Compound; Space group; System; Method; Electronic DOS in a window of about ±0.4 eV centered on the Fermi energy [states/eV per atom]; Spin polarisation near the Fermi level [%]; Maximum local spin moment [μ_B]
Co₃CuS₈; R3̄, rhombohedral; substitutional Ni on the Co site (Ni_Co), 1 in 6; DFT-PBEsol; 0.560; -5.03; 0.463